Benchmark for CuAs2 (P21/c)

Density
- calculated, r²SCAN: 6.08 g/cm³
- calculated, HSE: 6.01 g/cm³
- expt.: 5.97 g/cm³ (paxite, calculated from X-ray cell)